* carbon in place of silicon close to where SiO2 meets the polar surfaces of the 4H polytype of SiC, Si-face (0001) 4H-SiC under study at interface 1 with SiO2, defect depth 3.2 Å in the 4H-SiC: DFT (r2SCAN) (remark: one site in one model; shallow levels aren't counted) stable charge state across the 4H-SiC band gap 0.00 e